DFT results

formula  system  functional  remark  result
amorphous In-Ga-Zn-O (In:Ga:Zn = 3:2:1)  O atom (bonded to 1 In and 2 Ga; 3.15 Å from the defect) at an O vacancy holding one H (charge -1; as H on metal; the missing O was bonded to 2 In, 1 Ga and 1 Zn; nearest metals Ga at 1.9 Å, Zn at 2.1 Å, In at 2.2 Å, In at 2.4 Å and In at 3.6 Å)  HSE06 on r²SCAN geometries  such values missed their lab check; a learned potential made the glass; it may ionize in a larger cell; metals trap two of the electrons, and in HSE06 such forms are almost never as stable as charge +1; the sign means little, as η is near 1  C_Q(¹⁷O) 4.46 MHz
amorphous In-Ga-Zn oxide (In:Ga:Zn = 3:1:2)  O atom (bonded to 1 In, 1 Ga and 1 Zn; 2.90 Å from the defect) at an O vacancy with one H 4.4 Å away (charge -1; as H on metal; the missing O was bonded to 3 In; the metals nearest to the vacant site are In at 1.5 Å, In at 2.2 Å, Ga at 2.5 Å, In at 2.7 Å and In at 3.5 Å)  HSE06 on r²SCAN geometries  such values missed their lab check; a learned potential made the glass; it may ionize in a larger cell; metals trap two of the electrons, and in HSE06 such forms are almost never as stable as charge +1; includes a lasting rearrangement of the glass  C_Q(¹⁷O) 3.89 MHz
amorphous In-Ga-Zn-O (In:Ga:Zn = 10:1:1)  O atom (bonded to 2 In, 1 Ga and 1 Zn; 3.55 Å from the defect) at interstitial H (charge -1; as a hydroxyl; nearest metals In at 2.5 Å, In at 2.6 Å, In at 2.7 Å, In at 2.7 Å and In at 3.0 Å)  r²SCAN  such values missed their lab check; a learned potential made the glass; it may ionize in a larger cell; metals trap two of the electrons, and in HSE06 such forms are almost never as stable as charge +1; includes a lasting rearrangement of the glass  C_Q(¹⁷O) 2.17 MHz; quadrupolar asymmetry parameter ηQ 0.76
amorphous Ga-Zn oxide (Ga:Zn = 2:1)  O atom (bonded to 2 Ga and 1 Zn; 3.86 Å from the defect) at interstitial H (charge -1; as H on metal; nearest metals Zn at 1.7 Å, Ga at 1.7 Å, Ga at 2.8 Å, Ga at 3.0 Å and Ga at 3.4 Å)  LAK on r²SCAN geometries  such values missed their lab check; a learned potential made the glass; usually not the lowest form at this charge  C_Q(¹⁷O) 6.26 MHz
amorphous InGaZnO4 (cooled at 3 K/ps)  O atom (bonded to 2 In, 1 Ga and 1 Zn; 3.96 Å from the defect) at interstitial H (charge -1; as a hydroxyl; nearest metals Zn at 2.5 Å, In at 2.6 Å, In at 2.7 Å, In at 2.7 Å and In at 2.7 Å)  r²SCAN  such values missed their lab check; a learned potential made the glass; metals trap two of the electrons, and in HSE06 such forms are almost never as stable as charge +1; includes a lasting rearrangement of the glass  C_Q(¹⁷O) 2.20 MHz; quadrupolar asymmetry parameter ηQ 0.15
amorphous indium-zinc oxide (5:1 In:Zn)  O atom (bonded to 4 In; 3.97 Å from the defect) at interstitial H (charge -1; as a hydroxyl; nearest metals Zn at 2.5 Å, In at 2.7 Å, In at 2.9 Å, In at 2.9 Å and In at 3.1 Å)  LAK on r²SCAN geometries  such values missed their lab check; a learned potential made the glass; it may ionize in a larger cell; metals trap two of the electrons, and in HSE06 such forms are almost never as stable as charge +1; includes a lasting rearrangement of the glass  C_Q(¹⁷O) 2.78 MHz
amorphous In-Ga oxide (In:Ga = 2:1)  O atom (bonded to 4 In at 2.08 to 2.22 Å), defect-free, quenched sample 6  LAK on r²SCAN geometries  such values missed their lab check; a learned potential made the glass; the sign means little, as η is near 1  C_Q(¹⁷O) -1.67 MHz
amorphous In-Ga-Zn-O (In:Ga:Zn = 1:1:2)  O atom (bonded to 2 Ga and 1 Zn; 2.80 Å from the defect) at an O vacancy holding two H (charge 0; as two H on metals; the missing O was bonded to 1 Ga and 2 Zn; nearest metals Ga at 1.9 Å, Zn at 1.9 Å, Zn at 2.1 Å, Zn at 3.1 Å and Ga at 3.3 Å)  HSE06 on r²SCAN geometries  such values missed their lab check; a learned potential made the glass  C_Q(¹⁷O) 4.22 MHz
non-crystalline Ga₂O₃  O atom (of a hydroxyl; neighbours Ga at 1.88 Å (which has 4 O), Ga at 1.94 Å (5 O); H at 0.976 Å; 0.98 Å from the defect) at interstitial H (charge +1; as a hydroxyl; nearest metals Ga at 2.4 Å, Ga at 2.5 Å, Ga at 3.0 Å, Ga at 3.1 Å and Ga at 3.2 Å)  LAK on r²SCAN geometries  such values missed their lab check; a learned potential made the glass  C_Q(¹⁷O) 7.88 MHz; quadrupolar asymmetry parameter ηQ 0.87
amorphous In-Ga-Zn-O (In:Ga:Zn = 4:1:1)  O atom (bonded to 3 In; 3.04 Å from the defect) at an O vacancy with one H 4.0 Å away (charge -1; as H on metal; the missing O was bonded to 4 In; the metals nearest to the vacant site are In at 1.7 Å, In at 1.9 Å, In at 2.0 Å, Zn at 3.7 Å and Ga at 3.8 Å)  r²SCAN  such values missed their lab check; a learned potential made the glass; metals trap two of the electrons, and in HSE06 such forms are almost never as stable as charge +1  C_Q(¹⁷O) 5.64 MHz; quadrupolar asymmetry parameter ηQ 0.23
amorphous indium-gallium oxide (1:2 In:Ga)  O atom (bonded to 3 Ga at 1.82 to 2.31 Å), defect-free quenched configuration #3  LAK on r²SCAN geometries  such values missed their lab check; a learned potential made the glass  C_Q(¹⁷O) 4.81 MHz
amorphous In-Ga-Zn-O (In:Ga:Zn = 1:4:1)  O atom (bonded to 2 Ga and 2 Zn; 3.05 Å from the defect) at an O vacancy holding one H (charge +1; as H on metal; the missing O was bonded to 1 In, 2 Ga and 1 Zn; nearest metals Ga at 1.8 Å, In at 2.3 Å, Ga at 2.8 Å, Zn at 2.9 Å and Zn at 3.2 Å)  LAK on r²SCAN geometries  such values missed their lab check; a learned potential made the glass  C_Q(¹⁷O) 3.93 MHz
amorphous In-Ga-Zn-O (In:Ga:Zn = 5:1:6)  O atom (bonded to 2 In and 2 Zn; 3.60 Å from the defect) at interstitial H (charge +1; as a hydroxyl; nearest metals Zn at 2.2 Å, In at 2.5 Å, Zn at 2.5 Å, In at 2.5 Å and In at 2.6 Å)  r²SCAN  such values missed their lab check; a learned potential made the glass  C_Q(¹⁷O) 3.28 MHz; quadrupolar asymmetry parameter ηQ 0.26
amorphous Ga-Zn oxide (Ga:Zn = 1:2)  O atom (bonded to 1 Ga and 3 Zn; 3.18 Å from the defect) at an O vacancy (charge 0; the missing O was bonded to 1 Ga and 2 Zn; nearest metals Ga at 1.5 Å, Zn at 1.5 Å, Zn at 2.1 Å, Ga at 3.2 Å and Zn at 3.4 Å)  HSE06 on r²SCAN geometries  such values missed their lab check; a learned potential made the glass  C_Q(¹⁷O) -3.74 MHz
amorphous indium-gallium oxide (1:5 In:Ga)  O atom (bonded to 3 Ga; 2.46 Å from the defect) at an O vacancy with two H 3.9 and 4.1 Å away (charge 0; as two H on metals; the missing O was bonded to 3 Ga; the metals nearest to the vacant site are Ga at 2.1 Å, Ga at 2.1 Å, Ga at 2.8 Å, Ga at 2.9 Å and Ga at 2.9 Å)  HSE06 on r²SCAN geometries  such values missed their lab check; a learned potential made the glass; includes a lasting rearrangement of the glass  C_Q(¹⁷O) 5.75 MHz
amorphous In-Ga-Zn oxide (In:Ga:Zn = 1:3:2)  O atom (bonded to 3 Ga; 3.20 Å from the defect) at interstitial H (charge -1; as a hydroxyl; nearest metals Ga at 2.4 Å, Ga at 2.7 Å, Ga at 2.7 Å, Zn at 2.7 Å and Zn at 2.7 Å)  LAK on r²SCAN geometries  such values missed their lab check; a learned potential made the glass; metals trap two of the electrons, and in HSE06 such forms are almost never as stable as charge +1; includes a lasting rearrangement of the glass  C_Q(¹⁷O) 5.09 MHz
amorphous indium-gallium oxide (3:1 In:Ga)  O atom (bonded to 4 In at 2.06 to 2.26 Å), defect-free quenched configuration #7  LAK on r²SCAN geometries  such values missed their lab check; a learned potential made the glass  C_Q(¹⁷O) 2.27 MHz
non-crystalline In₂O₃  O atom (bonded to 5 In at 2.22 to 2.52 Å), defect-free quenched configuration #6  r²SCAN with semicore states  such values missed their lab check; a learned potential made the glass  C_Q(¹⁷O) -2.82 MHz
amorphous gallium-zinc oxide (5:1 Ga:Zn)  O atom (bonded to 2 Ga and 1 Zn; 2.49 Å from the defect) at an O vacancy (charge +2; the missing O was bonded to 3 Ga and 1 Zn; nearest metals Zn at 2.3 Å, Ga at 2.4 Å, Ga at 2.5 Å, Ga at 2.6 Å and Ga at 3.2 Å)  LAK on r²SCAN geometries  such values missed their lab check; a learned potential made the glass; includes a lasting rearrangement of the glass  C_Q(¹⁷O) 4.71 MHz
amorphous In-Ga-Zn-O (In:Ga:Zn = 5:1:3)  O atom (bonded to 2 In and 1 Zn; 3.85 Å from the defect) at an O vacancy holding one H (charge -1; as H on metal; the missing O was bonded to 4 In; nearest metals In at 1.8 Å, In at 1.9 Å, In at 2.1 Å, In at 2.8 Å and Ga at 3.7 Å)  r²SCAN  such values missed their lab check; a learned potential made the glass; it may ionize in a larger cell; metals trap two of the electrons, and in HSE06 such forms are almost never as stable as charge +1  C_Q(¹⁷O) 3.01 MHz; quadrupolar asymmetry parameter ηQ 0.56
amorphous In-Zn oxide (In:Zn = 1:2)  O atom (bonded to 1 In and 2 Zn; to 2 In and 2 Zn without the defect; 3.00 Å from the defect) at an O vacancy holding one H (charge -1; as H on metal; the missing O was bonded to 4 Zn; nearest metals Zn at 1.7 Å, Zn at 1.7 Å, Zn at 1.9 Å, Zn at 2.3 Å and Zn at 3.2 Å)  r²SCAN  such values missed their lab check; a learned potential made the glass; it may ionize in a larger cell; metals trap two of the electrons, and in HSE06 such forms are almost never as stable as charge +1  C_Q(¹⁷O) -2.53 MHz; quadrupolar asymmetry parameter ηQ 0.53
amorphous Ga-Zn oxide (Ga:Zn = 1:5)  O atom (bonded to 2 Ga and 1 Zn; to 1 Ga and 2 Zn without the defect; 3.87 Å from the defect) at interstitial H (charge -1; as a hydroxyl; nearest metals Zn at 2.4 Å, Zn at 2.6 Å, Zn at 2.7 Å, Zn at 2.7 Å and Zn at 2.7 Å)  HSE06 on r²SCAN geometries  such values missed their lab check; a learned potential made the glass; metals trap two of the electrons, and in HSE06 such forms are almost never as stable as charge +1; includes a lasting rearrangement of the glass  C_Q(¹⁷O) 5.07 MHz
amorphous gallium-zinc oxide (1:1 Ga:Zn)  O atom (bonded to 4 Zn; 2.91 Å from the defect) at interstitial H (charge -1; as H on metal; nearest metals Zn at 1.7 Å, Zn at 1.8 Å, Zn at 2.3 Å, Zn at 2.4 Å and Zn at 2.7 Å)  r²SCAN  such values missed their lab check; a learned potential made the glass; usually not the lowest form at this charge; includes a lasting rearrangement of the glass  C_Q(¹⁷O) 2.07 MHz; quadrupolar asymmetry parameter ηQ 0.46
amorphous indium-gallium oxide (1:1 In:Ga)  O atom (bonded to 2 In and 1 Ga at 1.82 to 2.11 Å), defect-free quenched configuration #7  r²SCAN with semicore states  such values missed their lab check; a learned potential made the glass  C_Q(¹⁷O) 5.67 MHz
amorphous In-Ga-Zn-O (In:Ga:Zn = 1:2:1)  O atom (bonded to 1 In, 1 Ga and 2 Zn; to 1 In, 1 Ga and 1 Zn without the defect; 3.98 Å from the defect) at interstitial H (charge +1; as a hydroxyl; nearest metals Ga at 2.5 Å, Ga at 2.5 Å, Zn at 2.9 Å, In at 3.0 Å and In at 3.9 Å)  LAK on r²SCAN geometries  such values missed their lab check; a learned potential made the glass  C_Q(¹⁷O) -1.93 MHz
amorphous In-Ga-Zn oxide (In:Ga:Zn = 2:1:2)  O atom (bonded to 4 In; 3.89 Å from the defect) at interstitial H (charge +1; as a hydroxyl; nearest metals In at 2.6 Å, In at 2.7 Å, Ga at 2.7 Å, In at 2.8 Å and In at 3.0 Å)  HSE06 on r²SCAN geometries  such values missed their lab check; a learned potential made the glass  C_Q(¹⁷O) -3.01 MHz
amorphous In-Ga-Zn-O (In:Ga:Zn = 3:1:1)  O atom (bonded to 2 In and 2 Zn; 3.81 Å from the defect) at interstitial H (charge +1; as a hydroxyl; nearest metals In at 2.4 Å, Zn at 2.6 Å, In at 2.6 Å, In at 2.9 Å and Ga at 3.0 Å)  r²SCAN  such values missed their lab check; a learned potential made the glass  C_Q(¹⁷O) 3.15 MHz; quadrupolar asymmetry parameter ηQ 0.53
amorphous In-Zn oxide (In:Zn = 2:1)  O atom (bonded to 3 In and 1 Zn at 2.03 to 2.19 Å), defect-free, quenched sample 6  r²SCAN with semicore states  such values missed their lab check; a learned potential made the glass  C_Q(¹⁷O) 1.22 MHz
amorphous In-Ga-Zn oxide (In:Ga:Zn = 4:2:3)  O atom (bonded to 2 In and 2 Zn; 2.43 Å from the defect) at an O vacancy holding one H (charge -1; as H on metal; the missing O was bonded to 3 In and 1 Zn; nearest metals In at 2.0 Å, In at 2.0 Å, Zn at 2.3 Å, In at 2.7 Å and Zn at 3.2 Å)  HSE06 on r²SCAN geometries  such values missed their lab check; a learned potential made the glass; it may ionize in a larger cell; metals trap two of the electrons, and in HSE06 such forms are almost never as stable as charge +1  C_Q(¹⁷O) 3.85 MHz
amorphous In-Ga-Zn-O (In:Ga:Zn = 1:1:4)  O atom (bonded to 1 In, 1 Ga and 1 Zn; 2.79 Å from the defect) at interstitial H (charge -1; as a hydroxyl; nearest metals Ga at 2.5 Å, Zn at 2.6 Å, Zn at 2.6 Å, Zn at 2.9 Å and Ga at 2.9 Å)  HSE06 on r²SCAN geometries  such values missed their lab check; a learned potential made the glass; it may ionize in a larger cell; metals trap two of the electrons, and in HSE06 such forms are almost never as stable as charge +1; the sign means little, as η is near 1  C_Q(¹⁷O) 3.64 MHz